rock-salt CsCl (space group Fm-3m) by DFT-PBEsol → lattice constant a 6.900 Å, density 3.404 g/cm³, mean distance to the nearest neighbour 3.450 Å, shortest distance between two atoms 3.450 Å [experimental value: a = 7.1 Å (β (B1), above 730 K), density = 3.23 g/cm³ (halite type, high-temperature phase)]
Sc4MgZnS8 (space group F-43m, cubic) by DFT-PBEsol → lattice constant a 10.48 Å
HfWO5 (space group Pm), under -1% of biaxial strain in the (001) plane (on the ordered crystal's own axes) by DFT-PBEsol → lattice constant a 3.836 Å, lattice constant b 3.757 Å, lattice constant c 6.576 Å
AgCuIn4, (100)-cut slab, film thickness ~10 Å by DFT-PBEsol → lattice constant a 5.347 Å, lattice constant b 6.773 Å, mean distance to the nearest neighbour 2.720 Å, height between the outermost atoms 8.711 Å
TiMoSSe3 (space group P3m1), Sb substituting for Se (site 1 of 3), 1 in 12 by PBE+D3(BJ) → lattice constant a 3.278 Å, lattice constant c 12.73 Å, mean distance from the doped site to its 3 nearest neighbours 2.918 Å, change in volume per atom 0.476 %
Pd (space group Fm-3m) by DFT-PBE → lattice constant a 3.941 Å [experimental value: a = 3.89 Å (cubic)]
NbAlN2 (space group P-3m1, trigonal), +2.4% biaxial strain in the (0001) plane, indexed on the ordered cell by DFT-PBE → lattice constant a 2.977 Å, lattice constant c 5.315 Å
TaZnB4 (space group Pmmm) by DFT-PBE → lattice constant a 3.068 Å, lattice constant b 3.357 Å, lattice constant c 5.327 Å